Computed values

1. Sc₂AsSe (space group R-3m): LDA density of electronic states g(E) within roughly 0.2 eV on either side of the Fermi level 0.402 states/eV per atom, average electron speed at the Fermi level 5.908 10⁵ m/s
2. chalcopyrite BeSnAs₂: r2SCAN volume 22 A^3/atom